DFT results

Task: estimate the DFT-PBEsol result for an O–P defect pair (OSe–PSe) in 2H-tungsten diselenide (2H polytype, at the measured lattice, charge 0, C1 symmetry, local vibrational mode: the highest of 7).
Answer: harmonic vibrational wavenumber 513 cm-1